First-principles data

Q: What does r2SCAN+D3(BJ) give for a 2D slab of Bi₂OS₂ in C2/m (2 layers)?
A: The valence band maximum below the vacuum level is 5.38 eV.

Task: estimate the HSE06 result for Au3Sn2Bi2 in C2/m.
Answer: density of states within about 0.2 eV of the Fermi energy 0.333 states/eV per atom

Task: estimate the MGGAC result for a (100) film of HfNbAg (about 8 Å thick, with Au for the outermost Ag).
Answer: work function φ 3.80 eV

Task: estimate the r2SCAN+D4 result for CaCu₄Zn₂ (101) in I4/mmm (3.9 Å film).
Answer: work function φ 4.35 eV